## amorphous phase of InGaZnO4 (270 K/ps quench), random O atom, defects: none
LAK with a full core hole on r2SCAN geometries results
remark: such values missed their lab check; a learned potential made the glass
O K-edge onset for O bonded to 1 In + 1 Ga + 2 Zn (σ = 0.25 Mb, 1 eV broadening, calibrated to expt. ZnO peak, avg. of 7 sites): 532.20 eV
average O K-edge NEXAFS onset energy (5 sites each bonded to 1 In and 3 Zn, 0.25 Mb cross-section criterion, 1 eV broadening, aligned using the experimental ZnO peak): 531.74 eV
centroid of the O K-edge X-ray absorption spectrum between 528 and 548 eV, broadened by 1 eV, aligned to the experimental peak of ZnO and averaged over 64 sites: 538.45 eV
lowest of 64 site-resolved oxygen K-edge absorption centroids (taken from 528 to 548 eV, spectra broadened by 1 eV and calibrated to the experimental ZnO peak): 537.90 eV
highest of 64 site-resolved oxygen K-edge absorption centroids (taken from 528 to 548 eV, spectra broadened by 1 eV and calibrated to the experimental ZnO peak): 538.95 eV

## (111)-oriented bixbyite Y2O3 with 3.1 oxygen atoms per nm² of its clean surface exchanged for bromine at 2 Br per O, removal of one surface atom as YBr3(g), 1.94 nm² surface cell
HSE06//r2SCAN+rVV10 results
remark: not checked against measurements; a rebuilt layer, which a real surface needn't reach; an upper bound
ΔE_rem (minimum over sites found, any ligands supplied by the surface): 5.93 eV